First-principles data

| formula | symmetry | system | method | remark | result |
|---|---|---|---|---|---|
| BeMn3Te4 | P-4m2, tetragonal | +2.25% uniaxial strain parallel to [110] | B1WC | - | magnetic moment 0.00 Bohr magnetons per atom |
| Hf2PtS2Se4 | Cm, monoclinic | -2% uniaxial strain parallel to [001] | MACE-MPA-0+D3(BJ) (machine-learned potential) | - | atomic volume 22.2 Å^3/atom |
| GaMnRh2 | P4/mmm | - | PBEsol | doubtful | average electron speed at the Fermi level 2.879 10⁵ m/s |
| HfMoNb | P3m1, trigonal | - | HSE06 | doubtful: it includes the strain energy of another functional's geometry | energy relative to the P4/nmm phase 26.56 meV per atom |
| K2SnAs2 | Ibam | - | PBEsol | - | computed E_g^dir 1.074 eV |
| BiSb2Te4 | R-3m, rhombohedral | - | LDA | doubtful | average DOS within approximately ±0.2 eV of the Fermi level 0.522 states/eV per atom |
| ordered Hf0.75Ti0.25P | P2/c, monoclinic | - | r²SCAN | - | enthalpy of formation -1.32 eV per atom |
| LiHfIrSn | F-43m | - | PBEsol | - | cell parameter a 6.386 Å; density 12.66 g/cc; average nearest-neighbor distance ⟨d_NN⟩ 2.765 Å |